Simulation summary

crystal & space group & theory & mean Zn-site bond distance (CN = 10) [Å] \\
\hline
YScZn4 & C2/m & PBEsol & 2.849 \\